Computed values

1. orthorhombic Mn3Co2NiPb6 (space group No. 65): DFT (LDA) electron spin polarization in an energy window around EF -4.96 %, maximum local spin moment 2.219 μB
2. monoclinic Ni2Cu3Al (space group No. 6), +2.4% isotropic strain within the (001) plane: WC magnetic moment 0.09 μB/atom
3. hexagonal Mn3Co2Al3 (space group No. 187), lattice fixed to that of Mn3Ir2Al3: DFT-PBEsol magnetic moment 1.47 μB/atom
4. orthorhombic TaVRe (space group No. 74), -1% strain applied along the [001] axis: DFT-PBEsol lattice constant a 5.051 Å, cell parameter along the b axis 5.164 Å, cell parameter along the c axis 7.042 Å, calculated density 15.12 g cm⁻³, average distance from each atom to its closest neighbor 2.655 Å, shortest Re–X distance (X in the first shell) 2.522 Å
5. rhombohedral ScIn2GaO6 (space group No. 146), +1% strain applied along the [1-100] axis: DFT (LDA) calculated energy gap 2.38 eV
6. rhombohedral Hf3Zr2C4N (space group No. 160): DFT-PBEsol formation energy per atom -1.21 eV/atom
7. orthorhombic Pb2TiVS6 (space group No. 25): PET-OMat-S (machine-learned potential) (remark: doubtful: it relaxed to a cell whose proportions differ from the given one's by over 8%) average volume per atom 24.6 Å³/atom
8. tetragonal InGa3Sb2P6 (space group No. 115): DFT-PBEsol calculated density 4.360 g cm⁻³, average distance from each atom to its closest neighbor 2.439 Å, lattice constant a 3.946 Å, cell parameter along the c axis 18.43 Å, average Sb-site bond length (4 nearest neighbors) 2.704 Å
9. Hg3ZnTe4 (space group P-4m2), +1.2% biaxial strain in the (001) plane: DFT (LDA) frequency of the lowest Γ-point optical mode (negative values denote imaginary frequencies) 20.99 cm-1
10. EuTiO3 (space group Pm-3m), +1% biaxial strain in the (001) plane: DFT-PBEsol (remark: doubtful) N(E) within ~0.2 eV of EF 0.762 states/eV per atom, electron spin polarization in an energy window around EF 74.01 %
11. MnCoNi6 (space group P4/mmm): MACE-MPA-0 (machine-learned potential) compression modulus 194 GPa
12. CuAu-ordered Ga2PAs: r2SCAN+D3(BJ) average volume per atom 21.4 Å³/atom
13. orthorhombic Fe2Ni (space group No. 67): EAM (force field) average volume per atom 11.4 Å³/atom
14. monoclinic ScAl2BN4 (space group No. 6): DFT-PBE electron effective mass m* 0.49 m0
15. ZrHf4N5 (space group R-3m): DFT-PBE N(E) within ~0.2 eV of EF 0.314 states/eV per atom
16. tetragonal GeCuPF (space group No. 123): DFT-PBEsol average volume per atom 14.5 Å³/atom
17. MnCo3 (space group Pm-3m): MEAM (force field) compression modulus 190 GPa
18. tetragonal Fe3Co3Ga2C (space group No. 99), external pressure of 4.5 GPa: rSCAN calculated energy gap 0.00 eV
19. monoclinic Hg4GeS6 (space group No. 9), -1.5% isotropic strain within the (001) plane: DFT-PBE lattice constant a 12.49 Å, cell parameter along the b axis 7.236 Å, cell parameter along the c axis 12.84 Å, calculated density 6.479 g cm⁻³, average distance from each atom to its closest neighbor 2.406 Å, shortest Ge–X distance (X in the first shell) 2.209 Å; vs experiment: unstrained Hg4GeS6 (low-temperature, monoclinic, Cc): density 6.92 g/cm³ (X-ray density)
20. cubic CsSnBr3 (space group Pm-3m): WC hole effective mass mh* harmonically averaged over directions 0.060 m0
21. trigonal ZnCdSeTe (space group No. 156), +2% isotropic strain within the (11-20) plane: PBEsol+D3(BJ) (remark: doubtful: the gap is so narrow that the bands may be crossed or inverted) calculated min. direct gap 0.020 eV
22. C15 ScAl2 (space group Fd-3m), at 9 GPa: DFT-r2SCAN average volume per atom 16.6 Å³/atom
23. hexagonal La2O3 (space group P-3m1), +0.75% biaxial strain in the (10-10) plane: DFT-PBEsol strain energy 0.571 meV per atom, average of the two in-plane principal stresses (tension taken as positive) 0.895 GPa
24. Zr2Ti3N5 (space group R-3m), +1% biaxial strain in the (0001) plane, other dimensions held: DFT-PBE average distance from each atom to its closest neighbor 2.195 Å, shortest Ti–X distance (X in the first shell) 2.169 Å, distance from titanium to the furthest atom in its first coordination sphere 2.185 Å
25. hexagonal scandium orthoaluminate (ScAlO3) (space group No. 194): DFT-PBEsol electron effective mass m* 1.33 m0
26. hexagonal CsNiI3 (space group No. 194): DFT-r2SCAN (remark: doubtful) electron effective mass m* 1.92 m0
27. GeSi4 (space group R-3m): GFN1-xTB (tight binding) average volume per atom 22.4 Å³/atom
28. Cu6InSn (space group Pmm2): DFT-PBE calculated energy gap 0.00 eV
29. Mg2Hg2OF6 (space group Pmmn): DFT-PBEsol average volume per atom 12.8 Å³/atom
30. cubic Cs2LiLaF6 (space group No. 225): DFT-PBEsol formation energy per atom -3.30 eV/atom
31. SnGe3 (space group P3m1), +1.5% shear strain between [1-100] and [11-20]: DFT-PBEsol (remark: without LO-TO splitting) highest phonon wavenumber at q = 0 (without LO–TO splitting) 269 cm-1
32. L12 PdCu3 (space group Pm-3m), +2% biaxial strain in the (001) plane, other dimensions held: MEAM (force field) (remark: without LO-TO splitting) highest phonon wavenumber at q = 0 (without LO–TO splitting) 191 cm-1